MACE-MPA-0 (machine-learned potential) predicts that YLuO$_3$ [R$\bar{3}$c] has an elastic constant C11 of -1914 GPa, an elastic constant C12 of 2347 GPa, an elastic constant C13 of 65.56 GPa, an elastic constant C33 of 172.5 GPa and an elastic constant C44 of 55.09 GPa. DFT (LDA) gives BaFCl [F$\bar{4}$3m] (at 4 GPa) an elastic constant C11 of 84.38 GPa, an elastic constant C12 of 54.25 GPa and an elastic constant C44 of -12.24 GPa. PET-OMat-S (machine-learned potential) gives LaBi2FeO6 [R3] an elastic constant C11 of 137.2 GPa, an elastic constant C12 of 114.7 GPa, an elastic constant C13 of 50.44 GPa, an elastic constant C33 of 99.20 GPa and an elastic constant C44 of 23.97 GPa. rigid-ion Morse (force field) predicts that CoSc2SnO6 [P-6m2] has an elastic constant C11 of 103.0 GPa, an elastic constant C12 of 317.3 GPa, an elastic constant C13 of 91.46 GPa, an elastic constant C33 of 191.9 GPa and an elastic constant C44 of 54.23 GPa. MACE-MPA-0 (machine-learned potential) predicts that HfNbO4 [P-4m2] has an elastic constant C11 of 354.8 GPa, an elastic constant C12 of 249.4 GPa, an elastic constant C13 of 90.15 GPa, an elastic constant C33 of 287.3 GPa and an elastic constant C44 of -53.17 GPa. PET-OMat-S (machine-learned potential) gives CaZnNI [R3m] an elastic constant C11 of 111.0 GPa, an elastic constant C12 of 55.46 GPa, an elastic constant C13 of 17.79 GPa, an elastic constant C33 of 84.63 GPa and an elastic constant C44 of -18.16 GPa. DFT (LDA) predicts that ZrGeTe [P4/nmm] has an elastic constant C11 of 181.2 GPa, an elastic constant C12 of 63.76 GPa, an elastic constant C13 of 81.02 GPa, an elastic constant C33 of 49.04 GPa and an elastic constant C44 of 77.76 GPa. DFT-PBEsol gives Mg$_3$SeTe$_2$ [P$\bar{6}$m2] (remark: doubtful: the cell is unstable against strain in DFT) an elastic constant C11 of 93.52 GPa, an elastic constant C12 of 34.01 GPa, an elastic constant C13 of 25.83 GPa, an elastic constant C33 of 119.6 GPa and an elastic constant C44 of -81.62 GPa.